Within ωB97X-D3(BJ), gaseous Ir(C5Me5)(cod)⁺ (doublet, cation of: (1,5-cyclooctadiene)(pentamethylcyclopentadienyl)iridium) is found to have a Hirshfeld partial charge on iridium of 0.26 e, a Hirshfeld charge on the pentamethylcyclopentadienyl ligand of 0.47 e, a Hirshfeld charge on the 1,5-cyclooctadiene ligand of 0.28 e, a Hirshfeld spin population ρ$_{spin}$(Ir) of 0.42, a Hirshfeld spin population on the pentamethylcyclopentadienyl ligand of 0.30 and a Hirshfeld spin population on the 1,5-cyclooctadiene ligand of 0.28.

gaseous IrH(PF3)⁺ (doublet, cation of: hydrido(trifluorophosphine)iridium) was studied in ωB97X-D3(BJ), where its Hirshfeld partial charge on iridium equals 0.53 e, its Hirshfeld partial charge on hydrogen equals 0.05 e, its sum of Hirshfeld atomic charges over the PF₃ ligand equals 0.43 e, its Hirshfeld spin population ρ$_{spin}$(Ir) equals 0.98, its Hirshfeld spin population ρ$_{spin}$(H) equals 0.00 and its Hirshfeld spin population on the trifluorophosphine ligand equals 0.02.

gaseous IrOI2⁻ (triplet, anion of: diiodooxoiridium) was studied in ωB97X-D3(BJ), where its Hirshfeld partial charge on iridium equals 0.04 e, its Hirshfeld partial charge on oxygen equals -0.30 e, its Hirshfeld atomic charge of each I equals -0.37 e, its Hirshfeld spin population ρ$_{spin}$(Ir) equals 1.15, its Hirshfeld spin population ρ$_{spin}$(O) equals 0.70 and its Hirshfeld ρ$_{s}$ per I atom equals 0.08.

Within ωB97X-D3(BJ), gaseous IrCp(C2Me2)(CO) (name: (2-butyne)(carbonyl)(cyclopentadienyl)iridium) is found to have a Hirshfeld partial charge on iridium of 0.12 e, a total Hirshfeld charge of the cyclopentadienyl group of 0.01 e, a Hirshfeld charge on the 2-butyne ligand of -0.05 e and a Hirshfeld partial charge on the carbonyl (CO) ligand of -0.08 e.

gaseous IrO2(OH)2 (name: dihydroxodioxoiridium) was studied in ωB97X-D3(BJ), where its Hirshfeld partial charge on iridium equals 0.72 e, its partial charge (Hirshfeld) per terminal O on the central Ir equals -0.25 e, its minimum Hirshfeld charge of any OH ligand equals -0.11 e, its highest net Hirshfeld charge of any hydroxido ligand equals -0.10 e, its Hirshfeld spin population ρ$_{spin}$(Ir) equals 0.39 and its Hirshfeld spin density on each terminal O of the central Ir atom equals 0.31.

gaseous Ir(allyl)2 (name: bis(allyl)iridium) was studied in ωB97X-D3(BJ), where its Hirshfeld partial charge on iridium equals 0.15 e, its Hirshfeld charge on each allyl ligand equals -0.08 e, its Hirshfeld spin population ρ$_{spin}$(Ir) equals 0.83 and its Hirshfeld spin population on each allyl ligand equals 0.09.

gaseous IrCp(CO)(PH3)⁺ (doublet, cation of: carbonyl(cyclopentadienyl)(phosphine)iridium) was studied in ωB97X-D3(BJ), where its Hirshfeld partial charge on iridium equals 0.14 e, its total Hirshfeld charge of the cyclopentadienyl group equals 0.38 e, its Hirshfeld partial charge on the carbonyl (CO) ligand equals 0.10 e, its sum of Hirshfeld atomic charges over the phosphine ligand equals 0.38 e, its Hirshfeld spin population ρ$_{spin}$(Ir) equals 0.57 and its Hirshfeld spin population on the Cp ligand equals 0.26.

Within ωB97X-D3(BJ), gaseous IrO2Cl2⁻ (singlet, anion of: dichlorodioxoiridium) is found to have a Hirshfeld partial charge on iridium of 0.35 e, a Hirshfeld atomic charge of each O of -0.29 e and a Hirshfeld atomic charge of each Cl of -0.38 e.

gaseous IrO2I2⁺ (singlet, rearranged, cation of: diiododioxoiridium) was studied in ωB97X-D3(BJ), where its Hirshfeld partial charge on iridium equals 0.58 e, its Hirshfeld atomic charge of each O equals -0.14 e, its least positive iodine partial atomic charge (Hirshfeld) equals 0.25 e and its highest q$_{Hirshfeld}$ among the I atoms equals 0.45 e.

Within ωB97X-D3(BJ), gaseous IrCl3(NH2) (name: amidotrichloroiridium) is found to have a Hirshfeld partial charge on iridium of 0.36 e, a least positive chlorine partial atomic charge (Hirshfeld) of -0.18 e, a highest q$_{Hirshfeld}$ among the Cl atoms of -0.12 e, a total Hirshfeld charge of the coordinated NH2 group of 0.12 e, a Hirshfeld spin population ρ$_{spin}$(Ir) of 0.69 and a minimum Hirshfeld spin population on any Cl atom of 0.07.

Within ωB97X-D3(BJ), gaseous IrBr (name: iridium monobromide) is found to have a Hirshfeld partial charge on iridium of 0.15 e, a Hirshfeld partial charge on bromine of -0.15 e, a Hirshfeld spin population ρ$_{spin}$(Ir) of 1.89 and a Hirshfeld spin population ρ$_{spin}$(Br) of 0.12.

Within ωB97X-D3(BJ), gaseous Ir(thd)(CO)2 (name: dicarbonyl(2,2,6,6-tetramethyl-3,5-heptanedionato)iridium) is found to have a Hirshfeld partial charge on iridium of 0.09 e, a Hirshfeld charge on the 2,2,6,6-tetramethyl-3,5-heptanedionato ligand of -0.10 e and a Hirshfeld charge per carbonyl ligand of 0.00 e.

gaseous Ir(O2CH)2⁻ (singlet, anion of: bis(formato)iridium) was studied in ωB97X-D3(BJ) (remark: a ground state's spin is unsure), where its Hirshfeld partial charge on iridium equals -0.18 e and its Hirshfeld charge on each formato ligand equals -0.41 e.

Within ωB97X-D3(BJ), gaseous IrCp(PF3)⁺ (doublet, cation of: (cyclopentadienyl)(trifluorophosphine)iridium) is found to have a Hirshfeld partial charge on iridium of 0.27 e, a total Hirshfeld charge of the cyclopentadienyl group of 0.48 e, a sum of Hirshfeld atomic charges over the PF₃ ligand of 0.25 e, a Hirshfeld spin population ρ$_{spin}$(Ir) of 0.64, a Hirshfeld spin population on the Cp ligand of 0.27 and a Hirshfeld spin population on the trifluorophosphine ligand of 0.08.

Within ωB97X-D3(BJ), gaseous IrF2Cl2 (name: dichlorodifluoroiridium) is found to have a Hirshfeld partial charge on iridium of 0.51 e, a Hirshfeld atomic charge of each F of -0.18 e, a Hirshfeld atomic charge of each Cl of -0.07 e, a Hirshfeld spin population ρ$_{spin}$(Ir) of 2.00, a Hirshfeld ρ$_{s}$ per F atom of 0.21 and a Hirshfeld ρ$_{s}$ per Cl atom of 0.29.

gaseous IrO3⁺ (singlet, cation of: iridium trioxide) was studied in ωB97X-D3(BJ), where its Hirshfeld partial charge on iridium equals 1.03 e and its Hirshfeld atomic charge of each O equals -0.01 e.

gaseous IrO(OH)2 (name: dihydroxooxoiridium) was studied in ωB97X-D3(BJ), where its Hirshfeld partial charge on iridium equals 0.44 e, its charge from Hirshfeld population analysis on the lone O bound to the central Ir equals -0.23 e, its Hirshfeld partial charge of each hydroxide ligand equals -0.11 e, its Hirshfeld spin population ρ$_{spin}$(Ir) equals 0.57, its Hirshfeld spin population ρ$_{spin}$ of the single-atom O substituent on the central Ir equals 0.41 and its sum of the O and H Hirshfeld spin populations in each hydroxo ligand equals 0.01.

gaseous IrCp(CNMe)⁻ (doublet, anion of: (cyclopentadienyl)(methyl isocyanide)iridium) was studied in ωB97X-D3(BJ), where its Hirshfeld partial charge on iridium equals -0.12 e, its total Hirshfeld charge of the cyclopentadienyl group equals -0.45 e, its Hirshfeld charge on the methyl isocyanide ligand equals -0.43 e, its Hirshfeld spin population ρ$_{spin}$(Ir) equals 0.70, its Hirshfeld spin population on the Cp ligand equals 0.16 and its Hirshfeld spin population on the methyl isocyanide ligand equals 0.14.